First-principles data

crystal	functional	remark	E<sub>form</sub> using solid Al and CH<sub>4</sub>, NH<sub>3</sub> and H<sub>2</sub> gases as references [eV]
AlH(N(CH<sub>3</sub>)<sub>3</sub>) adsorption on Al-terminated Al<sub>3</sub>Ti(110)	rev-vdW-DF2	this method missed its lab check	1.47